DFT results

Compound, Symmetry, Method, Result
ordered GaSe0.25S0.75, P-3m1, HSE06 hybrid DFT, ΔHf -0.7 eV/atom
zinc-blende Ge0.5Si0.5, -, HSE06+D3, calculated Eg^dir 2.86 eV; ρ_calc 4.03 g/cm³